First-principles data

At the DD-r²SCAN level, a complex of interstitial hydrogen and sulfur at the arsenic position in CuAu-I ordered In0.5Ga0.5As (ordered phase of the alloy, minimum-energy defect configuration at each q) (remark: not checked against measurements) shows an algebraically smallest eigenvalue of P_ij, the elastic dipole tensor, in the 0 charge state (positive if the crystal expands) of 0.1 eV, a median of the three elastic dipole tensor eigenvalues for the defect with charge 0 (positive when the crystal tends to expand) of 0.2 eV and a maximum eigenvalue of the elastic dipole tensor P_ij for q = 0 (positive = expansive) of 5.5 eV.
At the HSE06 level, Y on Al's site next to interstitial N in wurtzite AlN (P63mc) (in its lowest form at each charge) (remark: not checked against measurements) shows an algebraically smallest eigenvalue of P_ij, the elastic dipole tensor, in the 0 charge state (positive if the crystal expands) of 17.1 eV, a median of the three elastic dipole tensor eigenvalues for the defect with charge 0 (positive when the crystal tends to expand) of 34.6 eV and a maximum eigenvalue of the elastic dipole tensor P_ij for q = 0 (positive = expansive) of 36.2 eV.
At the DD-r²SCAN level, a complex of yttrium at the titanium position and magnesium at the titanium position in anatase O2Ti (I41/amd) (most favourable atomic arrangement for each defect charge) (remark: not checked against measurements) shows a lowest eigenvalue of the elastic dipole tensor in charge state -1, with the Fermi level at the VBM (positive for lattice expansion) of 24.5 eV, an elastic dipole tensor, middle principal component, q = -1, E_F at VBM, positive if the defect expands the lattice of 26.0 eV and a largest principal elastic dipole component, q = -1, Fermi level referenced to and set at the VBM (positive sign for lattice dilation) of 27.9 eV.
According to HSE06, S on N's site next to a vacancy of N in wurtzite GaN (P63mc) (in its lowest form at each charge) (remark: the pair may not be bound; not checked against measurements) has a lowest eigenvalue of the elastic dipole tensor in charge state +2, with the Fermi level at the VBM (positive for lattice expansion) of 13.4 eV, an elastic dipole tensor, middle principal component, q = +2, E_F at VBM, positive if the defect expands the lattice of 15.7 eV and a largest principal elastic dipole component, q = +2, Fermi level referenced to and set at the VBM (positive sign for lattice dilation) of 18.3 eV.
At the DD-r²SCAN level, Al on Sc's site next to F on O's site in cubic Sc2O3 (Ia-3) (in its lowest form at each charge) (remark: the supercell may bias an open shell's anisotropy; not checked against measurements) shows an algebraically smallest eigenvalue of P_ij, the elastic dipole tensor, in the 0 charge state (positive if the crystal expands) of -9.1 eV, a median of the three elastic dipole tensor eigenvalues for the defect with charge 0 (positive when the crystal tends to expand) of -6.1 eV and a maximum eigenvalue of the elastic dipole tensor P_ij for q = 0 (positive = expansive) of -5.5 eV.
At the r2SCAN level, a complex of tin at the gallium position and carbon at the arsenic position in AsGa (most favourable atomic arrangement for each defect charge) shows an algebraically smallest eigenvalue of P_ij, the elastic dipole tensor, in the 0 charge state (positive if the crystal expands) of -7.6 eV, a median of the three elastic dipole tensor eigenvalues for the defect with charge 0 (positive when the crystal tends to expand) of -7.6 eV and a maximum eigenvalue of the elastic dipole tensor P_ij for q = 0 (positive = expansive) of -6.7 eV.
At the HSE06 level, C on O's site next to Fe on Ga's site in beta-Ga2O3 (C2/m) (in its lowest form at each charge) (remark: the pair may not be bound; the supercell may bias an open shell's anisotropy; not checked against measurements) shows an algebraically smallest eigenvalue of P_ij, the elastic dipole tensor, in the 0 charge state (positive if the crystal expands) of -4.1 eV, a median of the three elastic dipole tensor eigenvalues for the defect with charge 0 (positive when the crystal tends to expand) of 10.6 eV and a maximum eigenvalue of the elastic dipole tensor P_ij for q = 0 (positive = expansive) of 13.4 eV.
At the PBEsol level, interstitial silver in quartz-type GeO2 (in the energetically most favorable arrangement on its migration route) (remark: not checked against measurements) shows a lowest eigenvalue of the elastic dipole tensor in charge state +1, with the Fermi level at the VBM (positive for lattice expansion) of 1.2 eV, an elastic dipole tensor, middle principal component, q = +1, E_F at VBM, positive if the defect expands the lattice of 3.7 eV and a largest principal elastic dipole component, q = +1, Fermi level referenced to and set at the VBM (positive sign for lattice dilation) of 7.1 eV.